Calculated properties

We ran WC on KYCu$_{10}$ (#191) (remark: doubtful: it includes the strain energy of another functional's geometry) and found that its formation energy is 0.03 eV per atom. When AlB5N6 (P3m1) is calculated with PBE, the lattice constant a is 2.654 Å, the lattice constant c is 13.21 Å, the density is 3.403 g/cm³ and the mean distance to the nearest neighbour is 1.582 Å. When ordered Si$_{0.5}$Ge$_{0.5}$ (#8) is calculated with GFN1-xTB (tight binding), the volume is 23.2 Å³ per atom. When Na4SiGeO6 (Cm) (at 6 GPa) is calculated with PBE+D3(BJ), the computed smallest direct gap is 3.906 eV.